First-principles data

| Formula | Space group | System | Theory | Lowest zone-center optical phonon frequency (negative if imaginary) [cm-1] | Average electronic part of the relative permittivity | Zero-frequency electronic refractive index (directional average) |
|---|---|---|---|---|---|---|
| Cu3PS4 | Pmn21 | -1.6% biaxial strain in the (001) plane | r²SCAN | 67.62 | 8.693 | 2.948 |